Calculated properties

## rhombohedral HfNbMo3 (#160)
vdW-DF-cx results
E_form: -0.10 eV per atom

## rhombohedral In6AlAs6Bi (#160)
AM05 results
remark: doubtful: it includes the strain energy of another functional's geometry
E_form: -0.15 eV per atom

## Ti2SbS (R3m)
r2SCAN results
E_form: -1.01 eV per atom

## monoclinic Na2ScAsS4 (#10)
HSE06 results
E_form: -1.25 eV per atom

## trigonal Ta3Nb2CN4 (#156)
HSE06 results
remark: doubtful: it includes the strain energy of another functional's geometry
E_form: -1.10 eV per atom

## tetragonal Ru2TiCN2 (#139)
r2SCAN results
E_form: 0.01 eV per atom

## tetragonal MoRhPt (#107)
PET-OMAD-S (machine-learned potential) results
E_form: -0.27 eV per atom

## cubic Ba2P (#225)
HSE06 results
E_form: -0.92 eV per atom

## tetragonal CdHg2SeTe2 (#119)
PET-OMAD-S (machine-learned potential) results
E_form: -0.23 eV per atom

## orthorhombic CrIrTe (#63)
LDA results
E_form: -0.17 eV per atom

## Zr2MoRh (P4/mmm)
SCAN results
E_form: -0.53 eV per atom

## rhombohedral Sc4Zn3Mg (#166)
r2SCAN results
E_form: -0.32 eV per atom

## tetragonal TaW2N3 (#123)
MACE-MPA-0 (machine-learned potential) results
E_form: -0.43 eV per atom

## Pt3Au2 (P-3m1)
mBEEF results
E_form: 0.07 eV per atom

## Sn2MnO4 (P42/mbc)
PBEsol results
remark: not the ground state
E_form: -1.52 eV per atom

## orthorhombic CaMgS2 (#63)
TM results
E_form: -1.81 eV per atom

## trigonal SiSn (#156)
PET-OMat-S (machine-learned potential) results
E_form: 0.15 eV per atom

## triclinic MgCdAg2Sc2Te6 (#1)
LDA results
remark: doubtful: it includes the strain energy of another functional's geometry
E_form: -0.56 eV per atom

## orthorhombic CoB2 (#59)
MS-B86bl results
E_form: -0.07 eV per atom

## rhombohedral ZrTeHBr (#160)
r2SCAN results
remark: doubtful: it includes the strain energy of another functional's geometry
E_form: -1.17 eV per atom

## Al6P3AsSb2 (P3m1)
GAM results
E_form: 0.23 eV per atom

## orthorhombic BiTaO4 (#36)
PBEsol results
E_form: -2.27 eV per atom

## monoclinic SnTaNbO6 (#8)
SevenNet-0 (machine-learned potential) results
E_form: -2.40 eV per atom

## cubic MnRuPtAl (#216)
HSE06 results
E_form: -0.80 eV per atom

## rhombohedral Ge5SSeTe3 (#160)
r2SCAN results
E_form: -0.02 eV per atom

## trigonal Fe3MoAl2 (#156)
PBEsol results
E_form: -0.14 eV per atom

## rhombohedral Li4HgSb2 (#166)
r2SCAN+rVV10 results
remark: doubtful: it includes the strain energy of another functional's geometry
E_form: -0.51 eV per atom

## La2Y2Sn2O (I4/mmm)
LAK results
remark: doubtful: it includes the strain energy of another functional's geometry
E_form: -1.49 eV per atom

## LaNbO4 (I41/amd)
r2SCAN results
E_form: -3.35 eV per atom

## cubic PdCuGa2 (#225)
PET-OMAD-S (machine-learned potential) results
E_form: -0.30 eV per atom

## trigonal KLiPtF6 (#149)
PBEsol results
E_form: -2.15 eV per atom

## orthorhombic BaAl2S2Se2 (#66)
HSE06 results
E_form: -1.58 eV per atom